Calculated properties

tetragonal NbSBr [I-4m2] by DFT-r2SCAN → enthalpy of formation -1.24 eV atom⁻¹
(101)-oriented tetragonal ThPtAlGe2 surface [I4mm] by r2SCAN+rVV10 → surface energy per unit area 1.42 J/m^2
(0001)-oriented trigonal HfGe2N4 surface [P-3m1] by r2SCAN+rVV10 → surface energy per unit area 0.26 J/m^2
tetragonal Zr3Co3SnBi2 [I-4m2] by DFT-r2SCAN → net magnetization 0.00 μB/atom
rock-salt LaN [Fm-3m] by r2SCAN+rVV10 → enthalpy of formation -1.58 eV atom⁻¹ [experiment: formation enthalpy = -71.5 kcal/mol (298 K)]
rhombohedral PaTe [R-3m] by DFT-r2SCAN → atomic volume 30.1 Å3/atom
ThNi [Cmcm] by DFT-PBE → ρ_calc 11.13 g cm⁻³, E_hull (compound itself excluded from the hull) 9 meV per atom, E_coh 5.96 eV atom⁻¹, density of states at the Fermi level 0.92 per eV per atom
SnO, doped with 10^15.8 cm⁻³ Li, grown at 400 °C with anion share 1 and 10^−2.5 bar of hydrogen, annealed at 275 °C by VASP (PBEsol with hybrid band edges) (remark: hydrogen from H2 or its compound with the anion, whichever gives it the lower chemical potential; an upper limit) → decimal logarithm of the compensation charge density in cm⁻³ 12
C incorporated in a 4-nanometer Ga17In19N36 film by HSE06 with charge correction, with the valence edge from PBE+U shifted to HSE06 → Et − Ev 0.9032 eV
copper-doped CdTe (10^18 cm⁻³) codoped with sulfur (10^19 cm⁻³) and grown at T = 400 °C with anion share 1 by our DFT code (r2SCAN) (remark: in holes, at the solubility limit) → base-10 logarithm of the doping limit per cm³ 19.18
rhombohedral TiGeO3 [R-3] by rev-vdW-DF2 → net magnetization 0.00 μB/atom
SnMg2 (C1) phase at Mg richness 0.25 by VASP (PBEsol) → fractional area of exposed {100} planes 0.000 %, averaged work function 3.40 eV, facet-to-facet variation in work function 0 meV, average surface stress f 0.0768 N/m